Formula, Space group, Method, RPBE E_ad(CO) [eV]
GaRu3Ge2(010) surface, #65, RPBE, -1.85